Within r²SCAN, V12AlSn3 in Pmmm (+0.75% biaxial strain in the (100) plane) is found to have an atomic volume of 14.8 Å3/atom.
Within optB88-vdW, tetragonal ordered In0.75Ga0.25Te in I422 (-2.4% [001] uniaxial strain, lateral dimensions fixed) (remark: doubtful: so small a gap may close between the k-points) is found to have a calculated energy band gap of 0.06 eV.
Within PBEsol, rhombohedral Ti3NO3 in R-3m is found to have a calculated energy band gap of 0.00 eV.
Within vdW-DF-cx, zinc-blende indium phosphide (biaxial ε∥ = -1.2%, (110) plane) is found to have a calculated direct gap Eg,dir of 0.557 eV. Experiment gives unstrained InP (sphalerite, F-43m) a band gap of 1.35 eV (at Γ).